Computed values

Within PBE0, cubic GaTaF6 (space group Fm-3m) is found to have an enthalpy of formation of -3.01 eV atom⁻¹.